First-principles data

| Compound | Symmetry | Theory | Remark | Result |
|---|---|---|---|---|
| Na2H2I3Br | Fmm2 | r²SCAN | - | lowest optical phonon at the zone centre (negative if imaginary) -25.72 cm⁻¹; mean electronic relative permittivity 3.569; long-wavelength refractive index (mean over directions) 1.889 |
| Ga5PAsSb3 | Imm2 | PBEsol | - | elastic Debye temperature 287.9 K |
| Ga2Se2Te | Immm | r2SCAN+SOC | doubtful | density of states within about 0.2 eV of the Fermi level 0.284 states/eV per atom |
| Zn4HgS5 | R3m | PBEsol | - | hole mass (harmonic mean over directions) 0.438 m_e; shear modulus (Hill average) 29.10 GPa; Young's modulus (Hill average) 77.14 GPa; elastic constant C11 116.0 GPa; elastic constant C12 51.04 GPa |
| ordered CdGe0.5Si0.5Bi2 | I-4 | WC | - | density of states within about 0.2 eV of the Fermi level 0.085 states/eV per atom |
| Zr6Ti4ZnAg | I4/mmm | PET-MAD-S 1.6 (machine-learned potential) | - | shear modulus (Hill average) 27.26 GPa; Young's modulus (Hill average) 74.10 GPa; elastic constant C11 108.3 GPa; elastic constant C12 73.94 GPa; elastic constant C13 81.33 GPa; elastic constant C33 100.0 GPa |
| Mg2Zn2STeSe2 | Pmm2 | TASK | doubtful | hole mass (harmonic mean over directions) 0.541 m_e |
| Ca3IrAl3Si2 | P-62m | OFR2 | doubtful | density of states within about 0.2 eV of the Fermi level 0.678 states/eV per atom |